According to DFT-HSE06, Al_Zn + H near the interface of amorphous HfO2 on amorphous InGaZn4O7 (6.8 Å into the amorphous InGaZn4O7 from interface 1) (remark: one site in one model; not checked against measurements) has an EB, positive when bound, relative to interstitial H 5.8 Å deep in amorphous InGaZn4O7, EF = E_VBM of amorphous InGaZn4O7 of -0.14 eV, a binding energy versus interstitial H 5.8 Å into amorphous InGaZn4O7, positive if bound, EF at the center of the a-InGaZn4O7 band gap of -0.14 eV and a binding energy (positive if bound) relative to interstitial H 5.8 Å into the amorphous InGaZn4O7, Fermi level at the CBM of amorphous InGaZn4O7 of -0.14 eV.